Simulation summary

* perovskite BaTiO3 with 1 Mg and 1 W both substituting for Ti per 8 formula units, stress-free monoclinic Cm phase, most stable ordering found, pseudocubic frame with a ≤ b ≤ c: r2SCAN+rVV10 (remark: not checked against measurements; includes local shifts around the defects) site-averaged Ti polar displacement δ_a 0.073 Å, mean Ti polar displacement ⟨u_b⟩ 0.073 Å, mean Ti polar displacement along the c axis 0.121 Å
* CoSi2 in Fm-3m, interstitial P, most stable, P replaces an Co atom and kicks it out, 1 Co and 8 Si around P, host Co displaced off lattice sites, μ_P from PH3 decomposing to give off H2: r2SCAN meta-GGA (remark: not checked against measurements) solution energy without ZPE correction 1.19 eV, ZPE-corrected solution energy 1.01 eV
* β-Si3N4 in P63/m, P on Si's site next to P on Si's site, net spin 1 μB at charge +1 and 0 μB at charge 0, in a metastable form at charge +1: r2SCAN meta-GGA (remark: it has rearranged away from the named sites; one charge is never the lowest (negative U); such energies were too low in their lab check) E_em^vert (e⁻ capture, initial q = +1) 2.36 eV, vertical photoionization energy for hole emission from charge state +1 2.63 eV
* free h-BN monolayer in vacuum, one impact of a neutral 35 eV Ar atom, incident along the normal, aimed at a point 0.1 Å from the middle of the widest gap between the top atoms, on a line that passes 1.35 Å from N at the top and 1.38 Å from B at the top, slab at 0 K, at the moment of the greatest force on the projectile: r2SCAN meta-GGA (remark: not checked against measurements; one trajectory, not a mean) potential energy with respect to the substrate at rest and the projectile at infinite separation 16.32 eV